At the PET-OMat-S (machine-learned potential) level, the barium yttrium manganese oxide BaYMn₂O₅ (P4/mmm) (-2.4% strain applied along the [001] axis) (remark: not the ground state) shows an energy relative to the unstrained cell of 3.320 meV/atom and a uniaxial stress, positive in tension of -3.298 GPa.
According to HSE06@PBE, a sheet of WMoSe4 (+3% biaxial strain in its plane) has an ionization energy of 5.45 eV.